| Crystal | Space group | System | Functional | Remark | Result |
|---|---|---|---|---|---|
| WSnTe$_4$ | #156 | - | PET-OMAD-S (machine-learned potential) | doubtful: it includes the strain energy of another functional's geometry | energy of formation 0.11 eV/atom |
| Ag$_2$LaPS$_4$ | #12 | - | PBE | doubtful: it includes the strain energy of another functional's geometry | energy of formation -0.57 eV/atom |
| PdNiGe$_2$ | #11 | constrained to the PdNiSi$_2$ lattice | PBE | - | density of states within about 0.2 eV of the Fermi level 0.312 states/eV per atom |
| Ga2AsSb | P3m1 | +2% biaxial strain in the (0001) plane | PET-OMAD-S (machine-learned potential) | - | volume 26.4 Å³/atom |